We ran ωB97X-D3(BJ) on the gas-phase ligand-exchange TS for SiF$_{4}$ + BH$_{3}$ → SiHF$_{3}$ + BH$_{2}$F (S = 0 pathway) and found that its B-F distance (forming bond) is 1.56 Å and its B-F Mayer bond order (forming bond) is 0.57.
We ran B3LYP-D4/C-PCM on the intermediate in the aqueous cleavage of the B-F bond of [B(OH)F2-F]⁻ by acid hydrolysis with H3O⁺ (3 further explicit waters, etchant at 1 mol/L, dissociative path; at this point: with the bond broken and nothing in its place) and found that its B-F distance (bond to the leaving group) is 2.514 Å.
When the gas-phase ligand-exchange TS for WF$_{6}$ + BCl$_{3}$ → WClF$_{5}$ + BCl$_{2}$F (elementary reaction 1 of 2 in the spin-singlet route) is calculated with ωB97X-D3(BJ), the B-F distance (bond that the reaction forms) is 1.92 Å and the B-F Mayer bond order (bond that the reaction forms) is 0.30.
When an intermediate in the gas-phase ligand-exchange reaction GaF$_{3}$ + BH$_{3}$ → GaHF$_{2}$ + BH$_{2}$F (spin multiplicity 1, containing both the breaking and the forming bonds) is calculated with ωB97X-D3(BJ), the B-F distance (bond that the reaction forms) is 1.52 Å and the B-F Mayer bond order (bond that the reaction forms) is 0.64.